First-principles data

According to r²SCAN+U, Zr7Ti2O9 (P-62m) has a formation energy from the elements of -2.89 eV/atom.
At the r²SCAN+rVV10 level, a BeGaAsTe(11$\bar{2}$0) slab (P3m1) shows an ionization potential (IP) of 5.04 eV.
At the r²SCAN level, Ti$_{6}$O$_{9}$(BO$_{3}$)N (P$\bar{6}$) shows a high-frequency relative permittivity of 5.97, a lowest zone-center optical phonon frequency of 84 cm^-1 and a highest optical phonon frequency for q → 0 including the nonanalytic term of 1369 cm^-1.
At the HSE level, Li$_{2}$Ti$_{4}$O$_{9}$ (P3c1) shows an average volume per atom of 9.9 A^3/atom.
According to r²SCAN, Co$_{3}$Si$_{2}$P$_{4}$ (P2$_{1}$/c) has a density of 5.11 g/cc, a ΔE vs. competing phases of 101 meV per atom, a cohesive energy E$_{c}$ of 4.51 eV/atom and a Fermi-level density of states of 0.14 per eV per atom.
At the vdW-DF-cx level, Mg8GeSb (Pmmm) shows a magnetization M of 0.00 Bohr magnetons per atom.
According to DFT-LDA, Ba$_{2}$Y$_{2}$Sc$_{2}$HfRu$_{2}$As$_{2}$O$_{8}$ (I4/mmm) has a shear modulus of 89 GPa and a Young modulus of 227 GPa.
At the r²SCAN+rVV10 level, a cubic antiperovskite Sr$_{3}$SiO(211) slab (Pm$\bar{3}$m) shows a vacuum work function of 2.33 eV.
According to r²SCAN, MgPtH (P4/mmm) has a density of 10.53 g/cc, a ΔE vs. competing phases of 65 meV per atom, a cohesive energy E$_{c}$ of 3.80 eV/atom and a Fermi-level density of states of 0.20 per eV per atom.
According to r²SCAN+rVV10, MoB$_{2}$S$_{4}$ (P3m1) has a density of 3.74 g/cc, a ΔE vs. competing phases of 14 meV per atom and a cohesive energy E$_{c}$ of 5.11 eV/atom.
According to an optimally tuned hybrid (PBE-based), HfSnO$_{4}$ (Cmmm) has an optimally tuned short-range exact-exchange fraction of 26.0 % and a spread Ω of the Wannier function used in the optimal tuning of 0.93 Å².
According to r²SCAN, YCo$_{3}$O$_{6}$ (C2/c) has a calculated band gap of 1.88 eV.
At the r²SCAN level, spinel MgRh$_{2}$O$_{4}$ shows an α$_{V}$/3 at room temperature (r2SCAN, full QHA) of 4.6 ppm/°C, a percentage of the positive CTE contribution offset by negative-Grüneisen modes at room temperature (r2SCAN) of 7 % and a ratio of lattice thermal conductivity to coefficient of linear thermal expansion at room temperature (r2SCAN) of 12.33 MW/m.
At the r²SCAN level, Pt4CuInBi3 (P-6m2) shows an average volume per atom of 20.7 A^3/atom.
At the r²SCAN+rVV10 level, AcTa$_{2}$O$_{6}$ (P4/mmm) shows a current spin polarization (I$_{maj}$ − I$_{min}$)/(I$_{maj}$ + I$_{min}$) of 0.00 %, a Fermi velocity (RMS average) of 6.07 10⁵ m/s, a lowest plasma frequency ω$_{p}$ along any direction of 3.43 eV, an electron mean free path–resistivity product λρ_0 of 23.1 10⁻¹⁶ Ω m², a ρλ figure of merit along the optimum axis of 20.2 10⁻¹⁶ Ω m² and a ρ$_{0λ}$ along the worst transport axis of 24.9 10⁻¹⁶ Ω m².
According to HSE, Ba4In2Se5 (R-3m) has a calculated band gap of 1.58 eV.
At the r²SCAN level, Ti3MoC4 (I4/mmm) shows a shear modulus of 216 GPa and a Young modulus of 519 GPa.
According to Boltzmann equation in r²SCAN, LaBiO4 (C2/c) has a coherence fraction κ$_{C}$/(κ$_{P}$ + κ$_{C}$) at room temperature from r2SCAN BTE calculations of 7.09 %, a max/min LTC anisotropy at room temperature (DFT-r2SCAN + BTE) of 1.47, a smallest principal value of the lattice thermal conductivity tensor at room temperature from the Boltzmann transport equation with r²SCAN of 3.72 W/(m K), an average phonon linewidth-to-frequency ratio at room temperature from the Boltzmann transport equation with r2SCAN of 2.41 % and a mean phonon thermal conductivity at room temperature calculated with the r2SCAN functional of 4.4 W/(m K).
At the HSE level, Si3(BO3)4 (F-43c) shows a calculated E$_{g}$^dir of 8.09 eV.
According to r²SCAN, a BaAg$_{2}$O$_{2}$(100) slab (I4$_{1}$/amd) has a specific surface energy of 0.56 J m⁻².
At the r²SCAN level, YTiRuO$_{6}$ (C2/m) shows a highest magnetic moment on any atom of 1.54 μB, a μ_0M_s of 0.00 T and an E(lowest non-FM order) − E(FM) of -31 meV per magnetic atom.
According to r²SCAN, a CaCoO$_{3}$(100) slab (Pnma) has a specific surface energy of 0.83 J m⁻².
At the r²SCAN level, NiRh$_{3}$O$_{6}$ (R3) shows a magnetization M of 0.10 Bohr magnetons per atom.
At the a fit to the RPA's screening (on r²SCAN's bands) level, Tl$_{2}$AgAl$_{3}$Si$_{3}$O$_{12}$ (P6$_{3}$) shows an inverse screening length of 1.29 Å⁻¹.